Calculations on L12 TaCo₃ [No. 221] (uniaxial strain ε = +1.5% along [111]) with PET-OMAD-S (machine-learned potential) yield an energy relative to the unstrained cell of 3.822 meV/atom and a uniaxial stress, positive in tension of 6.974 GPa.

With r2SCAN+rVV10, we obtain for orthorhombic InB₃N₂P₂ [No. 25] ((010)-plane biaxial strain: -3%) an energy relative to the unstrained cell of 52.20 meV/atom and a mean in-plane stress, positive in tension of -20.96 GPa.

Calculations on B1 yttrium(III) nitride (uniaxial strain ε = +0.75% along [001]) with TM yield an energy relative to the unstrained cell of 0.697 meV/atom and a uniaxial stress, positive in tension of 2.229 GPa.

With PET-OMAD-S+D3(BJ) (machine-learned potential), we obtain for rhombohedral CB₄Cl₆O [No. 160] (shear strain of +4.5% between the [0001] and [112̄0] directions) an energy relative to the unstrained cell of 0.255 meV/atom and a shear stress of 0.101 GPa.